Computed values

When hexagonal TaNaO2 in P6_3/mmc is calculated with r2SCAN+D3(BJ), the hole eff. mass (directional harmonic avg.) is 0.662 m0. We ran v2-sregTM on cubic PbMg2O4 in Fd-3m and found that its hole eff. mass (directional harmonic avg.) is 0.500 m0. We ran PBEsol on tetragonal ordered Mg0.8Zn0.2S in I-4m2 and found that its hole eff. mass (directional harmonic avg.) is 0.733 m0, its Hill shear modulus is 20.35 GPa, its Hill-averaged Young's modulus is 54.98 GPa, its elastic stiffness coefficient c11 is 96.82 GPa and its elastic stiffness coefficient c12 is 32.73 GPa. When tetragonal CuYOTe in P4/nmm is calculated with r2SCAN+D3(BJ)-ATM (remark: doubtful), the hole eff. mass (directional harmonic avg.) is 0.467 m0. When orthorhombic ordered Mg0.25Cd0.5Zn0.25Te in Amm2 is calculated with r2SCAN, the hole eff. mass (directional harmonic avg.) is 0.276 m0. When orthorhombic ordered Sc0.5In0.25Al0.25N in Cmmm is calculated with PBEsol, the hole eff. mass (directional harmonic avg.) is 0.292 m0, the Hill shear modulus is 144.3 GPa, the Hill-averaged Young's modulus is 351.9 GPa, the Poisson's ratio ν_H in the Hill approximation is 0.220 and the polycrystalline longitudinal sound velocity is 8.543 km s⁻¹. When Rb2ZnCl4 in I4/mmm is calculated with vdW-DF-cx (remark: doubtful), the hole eff. mass (directional harmonic avg.) is 1.346 m0. When monoclinic LaSr2NaTe4 in P2/m is calculated with r2SCAN, the hole eff. mass (directional harmonic avg.) is 0.525 m0.